Calculated properties

Q: What does r²SCAN+rVV10 give for the band of the Si-O stretch of OH bonded to In and Si (one mode per cell) at the reacting site after the step O-SiMe3* + InMe3 → O-InMe2* + SiMe4 (earlier: SiMe3(NMe2) binds at O-H and loses NMe2 as HNMe2) on SiO2(101) (α-cristobalite, 4.9 single silanols/nm²) (cell area 1.6 nm²) (remark: the product may have lower forms)?
A: The mean length of the bonds involved in the stretch is 1.660 angstrom and the longitudinal Cartesian force constant between the bonded atoms is 21.0 eV/Å².

Q: What does DFT (PBEsol) give for the band of the O-C stretch of CH3 bonded to O (mixed with the rock of CH3 bonded to O; one mode per cell) at the reacting site after the step Si-H* + Hf(MeCp)2Me(OMe) → Si-Hf(MeCp)2(OMe)* + CH4 on Si(100)-(2×1)-H phase with all dimers doubly occupied as H–Si–Si–H (cell area 1.2 nm²) (remark: the product may have lower forms)?
A: The mean length of the bonds involved in the stretch is 1.387 angstrom.

Q: What does r²SCAN+rVV10 give for the band of the O-H stretch of OH bonded to Ga (one mode per cell) at the reacting site before the step O-HfCl3* + H2O → O-HfCl2(OH)* + HCl (earlier: HfCl4 binds at O-H and loses Cl as HCl) on amorphous InGaZnO4 with 6.9 OH per nm² (1.2 nm² cell) (remark: one small patch, and a learned potential made the glass; other bonds also changed, which the equation doesn't show)?
A: The mean length of the bonds involved in the stretch is 0.963 angstrom and the longitudinal Cartesian force constant between the bonded atoms is 49.7 eV/Å².

Q: What does rev-vdW-DF2 give for the band of the antisymmetric Si-N stretch of NH2 bonded to two Si (mixed with the bend of NH bonded to two Si; 2 modes per cell) at the reacting site after the step N-MoF5* + NH3 → N-MoF4(NH2)* + HF (earlier: MoF6 binds at N-H and loses F as HF; one surface proton had also moved) on (0001)-oriented β-Si3N4 with 6.0 NH2 and 6.0 NH surface species per nm² (cell area 1.5 nm²) (remark: the product may have lower forms)?
A: The mean length of the bonds involved in the stretch is 1.835 angstrom.